At the r²SCAN level, Ti2HfGe (Cmcm) shows a formation energy of -0.50 eV/atom. According to r2SCAN+rVV10, ScBi3Se6 (P21/m) has a formation energy of -0.74 eV/atom. At the rev-vdW-DF2 level, 1T-HfTe2 (P-3m1) shows a formation energy of -0.81 eV/atom. According to r2SCAN+rVV10, HgAg2SiTe3Se (P1) has a formation energy of -0.15 eV/atom. According to r²SCAN, silicon pyrophosphate (SiP2O7) (P63/m) has a formation energy of -2.50 eV/atom. At the PBEsol level, rhodium monoarsenide (RhAs) (Pnma) shows a formation energy of -0.51 eV/atom. According to r²SCAN, Ni7Fe (Fm-3m) has a formation energy of -0.05 eV/atom. At the r2SCANh level, Cd4HgTe5 (I-4) shows a formation energy of -0.54 eV/atom. At the vdW-DF3-opt2 level, Sb3Te2 (P-3m1) shows a formation energy of -0.07 eV/atom. According to r2SCAN+rVV10, cubic holmium(III) oxide has a formation energy of -4.00 eV/atom. Experimentally, it has a formation enthalpy of -449.5 kcal/mol (298 K, combustion calorimetry). At the r²SCAN level, CaInBr3 (Cmcm) shows a formation energy of -1.70 eV/atom. According to r²SCAN, Ag2CdSiSe4 (I-42m) has a formation energy of -0.44 eV/atom. According to r²SCAN, CdCaO2 (P4/mmm) has a formation energy of -2.25 eV/atom. At the PBEsol level, full-Heusler SnHfNi2 (Fm-3m) shows a formation energy of -0.53 eV/atom. According to HSE06+D3, Sb2AsS2 (C2/m) has a formation energy of -0.22 eV/atom. According to r2SCAN+U, Ta2FeBa3O9 (P-3m1) has a formation energy of -3.18 eV/atom. At the r²SCAN level, W2CaB6 (Immm) shows a formation energy of -0.39 eV/atom. According to r2SCAN+rVV10, InGeTe3 (R-3) has a formation energy of -0.27 eV/atom. According to r²SCAN, Ni3Y (R-3m) has a formation energy of -0.35 eV/atom. At the r²SCAN level, Ta2MoB2 (P4/mbm) shows a formation energy of -0.77 eV/atom. According to r²SCAN, Li2CaSiS4 (I-42m) has a formation energy of -1.52 eV/atom. At the r²SCAN level, ZrIr (Cmcm) shows a formation energy of -0.97 eV/atom. At the r²SCAN level, SrCaAl4 (F-43m) shows a formation energy of -0.31 eV/atom. According to r²SCAN, AgHf4N3 (R-3m) has a formation energy of -1.42 eV/atom.